First-principles data

r²SCAN on HSE06 geometries gives substitutional Ni on the B site in zinc-blende BN (charge +1, spin 1, about Cs symmetry, nucleus: B with 4 N at 1.55 to 1.56 Å, 2.63 Å from the atom with the most spin, mean of 3 alike) (remark: in a test radical the isotropic part was over 25% off the all-electron value) a ¹¹B Fermi contact term A_iso of 2.19 MHz and a ¹¹B anisotropic hyperfine constant b (A∥ = a + 2b) of 0.98 MHz.